Formula  Symmetry  Case  Functional  m_h* (harmonic average over directions) [mₑ]
Li2SbNbO6  R-3, no. 148  [11-20] axis strained uniaxially by +2%  r2SCAN meta-GGA  2.169